DFT results

1. orthorhombic CaMg2CdTe3Se [Immm]: DFT (PBEsol) (remark: doubtful: the cell and its end members may not have kept one structure) mixing enthalpy with respect to I4/mmm CaMg2CdSe4 and I4/mmm CaMg2CdTe4 10.76 meV/atom